Calculated properties

With DFT-PBEsol, we obtain for Hf<sub>2</sub>CuSn (P4/mmm, no. 123) a lowest zone-center optical phonon frequency (negative if imaginary) of 93.11 cm^-1. With optB88-vdW, we obtain for magnesium dioxide (Pa-3, no. 205) (-4.5% equibiaxial strain in (001)) a lowest zone-center optical phonon frequency (negative if imaginary) of 203.4 cm^-1.